- intermetallic Fe13Ga3 (#38): GGA-PBEsol D(E) averaged from about 0.4 eV below to about 0.4 eV above EF 0.890 states/eV per atom, degree of spin polarisation around EF -18.38 %, maximum site-projected spin moment 2.365 Bohr magnetons
- intermetallic ScFeIrRh (#216), neutral Ir vacancy defect, 32 atoms per supercell: N12 D(E) averaged from about 0.4 eV below to about 0.4 eV above EF 0.958 states/eV per atom, degree of spin polarisation around EF -60.03 %, total spin moment per cell 32.59 Bohr magnetons, maximum site-projected spin moment 3.065 Bohr magnetons
- ordered V3Sn0.5Ge0.5 (#200), Zn-for-Ge substitution, 1 out of 4: HSE D(E) averaged from about 0.4 eV below to about 0.4 eV above EF 0.832 states/eV per atom
- vanadium aluminum nitride (V2AlN) (#166), neutral Al vacancy defect, 28 atoms per supercell: rMS-RPBEl D(E) averaged from about 0.4 eV below to about 0.4 eV above EF 0.891 states/eV per atom
- tantalum tungsten molybdenum nitride (TaWMo3N5) (#156), neutral Ta vacancy defect, 40 atoms per supercell: HSE D(E) averaged from about 0.4 eV below to about 0.4 eV above EF 0.380 states/eV per atom
- ScCo2In (P4/mmm): HISS D(E) averaged from about 0.4 eV below to about 0.4 eV above EF 0.210 states/eV per atom
- hafnium zirconium platinum telluride (HfZr2PtTe8) (#156), Se-for-Te substitution (site 3 of 8), 1 out of 32: HSE06+D3(BJ) D(E) averaged from about 0.4 eV below to about 0.4 eV above EF 0.185 states/eV per atom
- Ca2CoC (I-42d), Sr substituting for Ca, 1 in 12: r²SCAN D(E) averaged from about 0.4 eV below to about 0.4 eV above EF 0.588 states/eV per atom